Compound & Space group & System & Functional & Remark & Result \\
\hline
surface step Si₃H₈(ads) → SiH₃SiH₂(ads) + SiH₃(ads) on Ni/Si-terminated NiSi(111) with a preadsorbed Cp coverage of 1.9 nm⁻² & - & supercell area of 1.54 nm² & harmonic transition-state theory on optB88-vdW//rev-vdW-DF2 & the same calculation in rev-vdW-DF2 missed its lab check on clean surfaces' barriers & log10 of the forward rate constant in s⁻¹ (200 °C) 1.4; log10 of the forward rate constant in s⁻¹ (300 °C) 3.0; log10 of the forward rate constant in s⁻¹ (400 °C) 4.2; log10 of the backward rate constant in s⁻¹ (300 °C, per site at unit coverages) -10.1; log10 of the reaction probability per collision from the gas (300 °C, if the layer doesn't block it) -7.0 \\
MoSi₂ & I4/mmm, tetragonal & Sb_Si & DFT-r2SCAN & not checked against measurements; may not be converged with the cell's size & solution energy (against bulk Sb and bulk Si) 2.29 eV \\
cubic Sc₂O₃ & Ia3̄, cubic & N_O, net magnetization 0 μB (q = +1), 1 μB (q = 0) & HISS & this method missed its lab check & transition level above valence band (+1/0) 2.29 eV; transition level below conduction band (+1/0) 4.37 eV \\
HN(CH₃)₂ on aluminum-terminated D0₂₃-structured ZrAl₃(110) & - & - & rev-vdW-DF2 & - & zero-point energy change on adsorption 0.07 eV; net Bader charge on the adsorbate -0.10 e; work function change on adsorption (one adsorbate per 1.47 nm²) -0.75 eV; highest harmonic wavenumber of the adsorbate 3288 cm-1 \\
Ge(100)-(2×1), with one H on each dimer atom & - & etch step (*Ge)2(*GeH)GeBr + HBr(g) → (*Ge)(*GeH)GeBr2 + *GeH (HBr breaking the Ge-Ge back bond), 1.28 nm² cell & r2SCAN+rVV10 & - & zero-point correction to the reaction energy (from the separated reactants to the product) 0.05 eV \\
gaseous Pt(CO)2(NCMe) & - & name: (acetonitrile)dicarbonylplatinum & B2GP-PLYP-D3(BJ)//ωB97X-D3(BJ) & not checked against measurements & vertical ionization energy 9.10 eV; adiabatic ionization energy (the cation is rearranged) 7.41 eV; vertical electron affinity 0.17 eV \\
OH-terminated α-cristobalite SiO₂(101) with 4.9 OH nm⁻² as single silanols & - & reaction O-Si(NCO)3* + NH3 → O-Si(NCO)2(NH2)* + HNCO (co-reactant's ligand exchange; following O-H* + Si(NCO)4 → O-Si(NCO)3* + HNCO; the grafted Si is bonded to one O of the surface), cell area 1.63 nm² & rev-vdW-DF2//r2SCAN+rVV10 & not checked against measurements; the reference surface relaxed to a lower form & adsorption energy before reaction (negative if bound) -0.72 eV; reaction energy (from the separated reactants to the separated products, at the best site found) 0.05 eV \\
low-density non-crystalline InGaZnO₄ (mass density 5.53 g/cm³) & - & O atom (neighbours Ga at 1.81 Å (which has 4 O), Ga at 1.83 Å (4 O), In at 2.26 Å (3 O); 2.77 Å from the defect) at an O vacancy with one H 2.5 Å away (charge -1; as H on metal; the missing O was bonded to 4 In; the metals nearest to the vacant site are In at 1.9 Å, In at 2.0 Å, In at 2.5 Å, In at 2.7 Å and Ga at 3.6 Å) & DFT-r2SCAN & not checked against measurements; a learned potential made the glass; metals trap two of the electrons, and in HSE06 such forms are almost never as stable as charge +1; includes a lasting rearrangement of the glass; without the cell's charged background, about 0.2 eV higher per unit of positive charge; with the core hole its sign may differ & initial-state O 1s binding-energy shift (relative to its element's mean in the defect-free film) 0.04 eV; initial-state O 1s binding-energy shift (relative to the same atom without the defect) -0.66 eV \\
H₃PO₄-assisted hydrolysis of the Si–O bond in the silicon oxynitride cluster model Si(OH)₃-OSi(NH₂)₃ in aqueous solution & - & 3 additional explicit water molecules, 1 M etchant, associative mechanism & LC-ωPBE-D3(BJ)/SMD//B3LYP-D4 & this method missed its lab check; the change with temperature is unreliable & log10 of the Eyring rate per bond in s⁻¹ (80 °C, 1 mol/L of etchant) 0.7; log10 of the Eyring rate per bond in s⁻¹ (160 °C, 1 mol/L of etchant) 2.3 \\
adsorbate-free GaAs(111)A in its (2×2) phase & - & neutral S atom on As's site, 1.66 nm² supercell & r2SCAN+rVV10 & includes a rearrangement of the surface & mean length of the S atom's bonds to the host (in the second atomic layer (a fourfold site)) 2.51 Å \\
TaB₂ & P6/mmm, hexagonal & Ca diffusion by exchange with a vacancy, substituting for Ta, as a complex with a vacant Ta site & PBEsol on r2SCAN geometries & the same calculation in r2SCAN missed its lab check & activation energy of diffusion at a fixed vacancy concentration 6.73 eV \\
AlN & - & Y_Al-Be_Al complex, charge 0, spin 1/2, about C1 symmetry, nucleus: N with 1 Be at 1.83 Å, 2 Al at 1.92 to 1.94 Å and 1 Y at 2.19 Å, with the most spin & DFT-HSE06 & - & isotropic ¹⁴N hyperfine coupling a 34.2 MHz; axial ¹⁴N hyperfine coupling b (A∥ = a + 2b) 32.6 MHz; quadrupole coupling eQVzz/h of ¹⁴N 4.69 MHz; field-gradient asymmetry η 0.08; net spin on the atom (in its Voronoi cell) 0.686 electrons; net s spin on the atom (in its PAW sphere) 0.021 electrons \\